## ordered Hf0.5Zr0.5O2 (space group #7), fluorine at the oxygen position next to yttrium at the hafnium position, polar orthorhombic phase, Hf and Zr in alternate (001) planes, charge +1, spin 1/2, on the O site with 2 Hf and 1 Zr at a mean 2.11 Å, about C1 symmetry, nucleus: O with 2 Zr at 2.05 to 2.35 Å, 1 Hf at 2.14 Å and 1 O at 2.35 Å, 2.35 Å from the atom with the most spin
HSE06 results
remark: a lower, rearranged state exists
isotropic ¹⁷O hyperfine coupling a: -39.9 MHz
axial ¹⁷O hyperfine coupling b (A∥ = a + 2b): -51.0 MHz
quadrupole coupling eQVzz/h of ¹⁷O: -5.14 MHz
field-gradient asymmetry η: 0.40
net spin on the atom (in its Voronoi cell): 0.312 electrons
net s spin on the atom (in its PAW sphere): 0.007 electrons